Crystal & Method & Change in zero-point vibrational energy (ZPVE) upon adsorption [eV] & sum of net atomic Bader charges over the adsorbate [e] & Adsorption-induced work function change at a coverage of one adsorbate per 1.21 nm² [eV] & Maximum harmonic vibrational wavenumber of the adsorbate [cm⁻¹] \\
\hline
H$_2$ adsorbate on Ni$_2$Al$_3$(10$\bar{1}$1), Al-terminated & rev-vdW-DF2 & 0.03 & -0.02 & -0.03 & 4255 \\